When the reaction IrCp(CO)2(g) + 25/2 O3(g) → Ir(s) + 5 CO2(g) + 2 CO(g) + 25/2 O2(g) + 5/2 H2O(g) is calculated with r2SCAN+rVV10//rev-vdW-DF2 (remark: this method missed its lab check, putting depositions too far uphill), the electronic energy change of the reaction, ΔE is -47.47 eV, the Gibbs free energy of reaction at 200 °C and 1 bar partial pressure of each gas is -53.13 eV, the Gibbs free energy of reaction at 300 °C and 1 bar partial pressure of each gas is -54.34 eV and the Gibbs free energy of reaction at 400 °C and 1 bar partial pressure of each gas is -55.52 eV.
When the reaction aniline → NHPh* + H* (by N-H scission, opening one of the surface's Si-O bonds) on low-cristobalite SiO₂(101) carrying 4.9 surface-bound OCH₃ species per nm² (1.63 nm² of surface per supercell) is calculated with r2SCAN+rVV10, the Bader atomic charge of the O atom taking part in the reaction, at the transition state is -1.56 e, the Bader atomic charge of the Si atom taking part in the reaction, at the transition state is 3.31 e, the Bader atomic charge of the N atom taking part in the reaction, at the transition state is -1.48 e and the Bader atomic charge of the H atom taking part in the reaction, at the transition state is 0.55 e.
When t-phase ZrO₂ (P42/nmc) with 6.25% La (cation-site basis) and 1.56% compensating O vacancies (O-site basis) (on a (001) polar-phase template at 0% epitaxial strain, in its own energetically favored orientation, one Zr₃₀La₂O₆₃ quasirandom configuration) is calculated with DFT-LDA (remark: not checked against measurements), the min(apc, bpc, cpc) is 5.041 Å, the intermediate edge length of the pseudocubic cell is 5.058 Å and the longest cell edge in the pseudocubic setting is 5.239 Å.
When an O atom (bonded to 1 In, 1 Ga and 2 Zn; 3.34 Å from the defect) at interstitial H (charge +1; as a hydroxyl; nearest metals Ga at 2.4 Å, Zn at 2.5 Å, Zn at 2.6 Å, Zn at 2.8 Å and Ga at 2.9 Å) in amorphous indium gallium zinc oxide with an atomic ratio of In:Ga:Zn = 1:1:2 is calculated with r2SCAN meta-GGA (remark: such values missed their lab check; a learned potential made the glass), the ¹⁷O quadrupole coupling C_Q (eQV_zz/h) is 3.15 MHz and the electric field gradient asymmetry parameter is 0.83.
We ran r2SCAN meta-GGA on diffusion of the Ga_C-V_C complex in cubic C [Fd3̄m] (path: the lowest for long-range travel, charge -2) (remark: depends on the cell's size; this method missed its lab check) and found that its lowest principal value of the migration dipole tensor, P_saddle − ⟨P_ground⟩ with the ground state averaged over its orientations (positive when it dilates the lattice) is -19.8 eV, its intermediate principal component of the activation elastic dipole, saddle point minus orientation-averaged ground state (positive if it expands the crystal) is 17.0 eV and its largest principal value of the saddle-point elastic dipole tensor relative to the orientationally averaged ground-state dipole tensor (positive for lattice expansion) is 48.0 eV.
When SiOF⁺ formation from gas-phase SiOFBr (e⁻ + SiOFBr → SiOF⁺ + Br + 2e⁻) is calculated with ωB97M-V//ωB97X-D3(BJ) (remark: not checked against measurements), the thermochemical reaction threshold ΔE(0 K) is 13.68 eV.
We ran HSE06-D3//r2SCAN+rVV10 on pyridine adsorbed on hydroxylated rutile SnO2(110), with 4.7 terminal OH and 4.7 bridging OH per nm² (adsorbed as the whole molecule, 0.78 per square nanometre) (remark: not checked against measurements; depends on the slab's thickness) and found that its adsorption energy E_ads (negative = exothermic) is -0.78 eV.
When the gas-phase reaction HfCp(NEtMe)3 → HfCp(NEtMe)2 + NEtMe is calculated with ωB97M-V//PBE0-D3(BJ) (remark: not checked against measurements), the bond dissociation enthalpy at 298 K is 376.1 kJ mol⁻¹, the Gibbs free energy of reaction at 298 K and 1 bar is 314 kJ mol⁻¹, the Gibbs free energy of reaction at 500 K and 1 bar is 271 kJ mol⁻¹ and the Gibbs free energy of reaction at 700 K and 1 bar is 229 kJ mol⁻¹.
When the cleavage of the Si–H bond in SiH(SiH₃)₂-H (Si cluster model) by aqueous HF₂⁻ (extra explicit waters: 4, etchant: 1 M, mechanism: associative) is calculated with ωB97M-V/C-PCM//B3LYP-D4 (remark: this method missed its lab check; the change with temperature is unreliable), the log10 of the reaction rate per bond in 1/s from the Eyring equation at 80 °C with 1 M etchant is -0.3.
When the Σ57 (774)[1-10] symmetric tilt grain boundary in bcc Mo is calculated with r2SCAN meta-GGA (remark: this method missed its lab check), the grain boundary energy is 2.201 J m-2 and the excess volume per area, ΔV/A is 0.25 Å.
When an O atom (neighbours Ga at 1.87 Å (which has 4 O), Zn at 2.13 Å (4 O), In at 2.27 Å (5 O), In at 2.53 Å (4 O); 1.94 Å from the defect) at an O vacancy (charge +1; the missing O was bonded to 2 In and 1 Zn; nearest metals In at 2.0 Å, In at 2.1 Å, Zn at 2.1 Å, Ga at 2.9 Å and Zn at 3.4 Å) in a-InGaZnO₄ obtained at a quenching rate of 3 K ps⁻¹ is calculated with HSE06 on r2SCAN geometries (remark: a learned potential made the glass; this form is never the stable one in HSE06), the local s spin magnetization inside the PAW sphere is 0.009 electrons and the p component of the local spin magnetization in the PAW sphere is 0.028 electrons.
When H_O in a-InZnO (In:Zn = 5:1) (charge +1, H coordinated by 2 In (1.88 Å, 1.94 Å), nearest-neighbour O of H at 2.64 Å) is calculated with r2SCAN meta-GGA (remark: a learned potential made the glass; this method's wavenumbers just missed their lab check), the highest-frequency H vibrational mode (harmonic) is 1528 cm-1 and the H Bader charge is -0.48 e.
We ran HSE06-D3(BJ)//r2SCAN+rVV10 on a neutral In atom on Al's site in clean AlN (101̄0) facet (slab model with a 1.23 nm² lateral cell) (remark: r2SCAN+rVV10 missed its lab check) and found that its segregation energy from the sixth atomic layer to the top atomic layer, negative if favourable is -0.69 eV, its E(layer 2) − E(layer 6) is 0.06 eV, its segregation energy, 6th atomic layer → 3rd atomic layer (negative = favourable) is -0.15 eV and its E(layer 4) − E(layer 6) is -0.02 eV.
We ran r2SCAN+rVV10 on a free-standing (001) film of 3 cation layers cut from polar orthorhombic (Pca21) Hf0.5Zr0.5O2 (polar axis c, Hf and Zr in alternate planes, with 1 × (OH⁻ added on the positive face and H⁺ added on the negative face) per 26 Å² cell) (remark: not checked against measurements) and found that its average bond distance in metal layer 1 counting from the positively polarised surface is 2.085 Å, its average bond distance in metal layer 2 counting from the positively polarised surface is 2.139 Å and its average bond distance in metal layer 3 counting from the positively polarised surface is 2.106 Å.
We ran scalar-relativistic MP2 on the isolated neutral Fe–Ir diatomic system (lowest state found, impact parameter b = 0, vs. Ecm) (remark: not checked against measurements; lacks spin-orbit coupling, which matters here; far from CCSD(T), as second order isn't enough) and found that its turning-point distance for a collision energy of 10 eV is 1.424 Å and its turning-point distance for a collision energy of 30 eV is 1.270 Å.
We ran DLPNO-CCSD(T)/CBS//B3LYP-D4 plus ωB97M-V/SMD solvation on the process H₂O₂ + GeH(OH)₂(GeH₃) → H₂O + Ge(OH)₃(GeH₃) in the aqueous phase (un-ionized molecules at 1 M in pure water, without explicit solvation) (remark: checked against only a few measurements) and found that its ΔrG(25 °C) is -395.0 kJ mol⁻¹.